{"compound": "α-cristobalite SiO2(101) with 4.9 single silanols per nm²", "system": "reaction O-H* + Si(OMe)4 → O-Si(OMe)3* + MeOH (first ligand exchange), 1.63 nm² cell", "method": "r2SCAN+rVV10", "d_Si–O (newly formed bond, final state) [Å]": 1.61, "d_H–O (newly formed bond, final state) [Å]": 0.97}